Computed values

free-standing 2H-WSe<sub>2</sub> ML with Mo at one W site and an H atom adsorbed beside it / dielectric-dependent range-separated hybrid r2SCAN / thermodynamically stable charge state with the Fermi level at mid-gap: 0.00 e / most positive thermodynamically stable charge: 1 e / lowest stable charge state: -1 e
Ga<sub>2</sub>O<sub>3</sub> in the amorphous phase, Ga atom (bonded to 4 O; 3.26 Å from the defect) at an O vacancy holding two H (charge +2; as one H on metal and a hydroxyl; the missing O was bonded to 3 Ga; nearest metals Ga at 1.8 Å, Ga at 1.8 Å, Ga at 2.6 Å, Ga at 3.1 Å and Ga at 3.5 Å) / r²SCAN (remark: such values missed their lab check; a learned potential made the glass) / ⁷¹Ga quadrupolar coupling constant C_Q: 22.3 MHz / electric field gradient asymmetry parameter: 0.73
bare (111) face of copper, inhibitor layer of FC6H4NH2 (bound by FC6H4NH2 → C6H5NF* + ½ H2), cell footprint 1.48 nm² / optB88-vdW//r2SCAN+rVV10 (remark: r2SCAN+rVV10 missed its lab check on layers' densities and losses; the full layer is unfavourable at 200 °C and 100 Pa) / incremental reaction energy per molecule from 4.7 to 5.4 molecules per nm²: -0.08 eV / incremental reaction energy per molecule from 5.4 to 6.1 molecules per nm²: 4.67 eV
H2O adsorbed on fluorinated monoclinic ZrO2(001), with 7.5 bridging F per nm², coverage 0.93 per nm², intact / RPBE-D3//r2SCAN+rVV10 (remark: not checked against measurements) / adsorption energy, defined as E(adsorbate/surface) − E(surface) − E(free adsorbate): -0.94 eV
the gas-phase dissociative electron attachment e⁻ + SnCl3(NHMe) → SnCl3⁻ + NHMe / ωB97M-V//ωB97X-D3(BJ) (remark: not checked against measurements) / thermodynamic energy threshold E<sub>thr</sub> at 0 K: -1.36 eV
elementary step Mo(PF<sub>3</sub>)<sub>6</sub>* + * → Mo(PF<sub>3</sub>)<sub>5</sub>* + PF<sub>3</sub>* on tetragonal MoSi<sub>2</sub>(112) with Si termination / r2SCAN+rVV10//rev-vdW-DF2 (remark: this method puts whole depositions too far uphill) / reaction energy with each species adsorbed separately: -0.14 eV
gas-phase ligand exchange between WCl<sub>6</sub> and Al(CH<sub>3</sub>)<sub>3</sub> to form W(CH<sub>3</sub>)Cl<sub>5</sub> and Al(CH<sub>3</sub>)<sub>2</sub>Cl / r2SCAN-D4//ωB97X-D3(BJ) (remark: not checked against measurements) / enthalpy change of the reaction at 298 K: -43.4 kJ/mol
β-Si<sub>3</sub>N<sub>4</sub>(0001) surface with 6.0 NH<sub>2</sub>/nm² and 6.0 NH/nm², reaction Ru(dmbd)(CO)3 → Ru(dmbd)(CO)2* + CO (neutral ligand's displacement; dmbd = 2,3-dimethylbutadiene), cell cross-section 1.50 nm² parallel to the surface / RPBE//r2SCAN+rVV10 (remark: not checked against measurements) / activation energy with respect to the adsorbed reactant: 1.99 eV / apparent activation energy (TS relative to the separated reactants): 2.29 eV / reverse activation energy from an intermediate: 1.06 eV / overall activation energy, largest rise from any state to a later one, with desorption included: 2.29 eV